{"compound": "NaBiTi2O6", "space_group": "P4mm", "method": "r²SCAN", "volume [Å³/atom]": 11.7}
{"compound": "LuI3", "space_group": "R-3", "observed": "formation enthalpy -556 kJ/mol, or -1.44 eV/atom (298 K)", "method": "PBE", "formation energy [eV/atom]": -1.37}
{"compound": "MnAsO4·H2O", "space_group": "C2/c", "method": "r2SCAN+U", "computed band gap [eV]": 2.24}
{"compound": "Cs2Mn2PN", "space_group": "P4mm", "method": "r²SCAN", "density [g/cm³]": 3.87, "cohesive energy [eV/atom]": 3.11, "states at Fermi level [per eV per atom]": 0.552}
{"compound": "Na5Ni3F18", "space_group": "C2", "method": "HSE06", "computed band gap [eV]": 2.50}
{"compound": "YbHf2Ta3Ge3", "space_group": "I4/mmm", "method": "r²SCAN", "density [g/cm³]": 12.49, "energy above competing phases [meV/atom]": 36, "cohesive energy [eV/atom]": 6.17, "states at Fermi level [per eV per atom]": 0.77}
{"compound": "Tb6OsPt", "space_group": "I222", "method": "r²SCAN", "volume [Å³/atom]": 26.4}
{"compound": "Nb2CuC MAX phase", "method": "r2SCAN+rVV10", "density [g/cm³]": 7.84, "energy above competing phases [meV/atom]": 199, "cohesive energy [eV/atom]": 6.59, "states at Fermi level [per eV per atom]": 0.64}
{"compound": "LiOsWO6", "space_group": "Pbcn", "method": "r2SCAN+rVV10", "volume [Å³/atom]": 10.7}
{"compound": "FeV3O9", "space_group": "P63/m", "method": "r2SCAN+U", "largest atomic moment [μB]": 4.02, "magnetisation [T]": 0.00, "lead of parallel spins over the best other order [meV per magnetic atom]": -1}
{"compound": "LiRuAl2", "space_group": "Fm-3m", "method": "PBE", "formation energy [eV/atom]": -0.48}
{"compound": "LuMn2P2", "space_group": "I4/mmm", "method": "r²SCAN", "magnetic moment [μB/atom]": 0.93}
{"compound": "WSe2", "space_group": "P-6m2", "method": "r2SCAN with spin-orbit coupling", "spin splitting at the valence edge in r2SCAN [meV]": 492, "spin splitting at the conduction edge in r2SCAN [meV]": 198, "valley splitting of the valence edge in r2SCAN [meV]": 492}
{"compound": "TlScSb2O8", "space_group": "Imm2", "method": "r2SCAN+rVV10", "formation energy [eV/atom]": -1.92}
{"compound": "U5ON4", "space_group": "P-1", "method": "r²SCAN", "largest atomic moment [μB]": 1.65, "magnetisation [T]": 0.00, "size of the spin polarisation at Fermi level [%]": 0.0, "lead of parallel spins over the best other order [meV per magnetic atom]": -28}
{"compound": "AcAuNb2O7", "space_group": "P4/mmm", "method": "r²SCAN", "formation energy [eV/atom]": -2.75}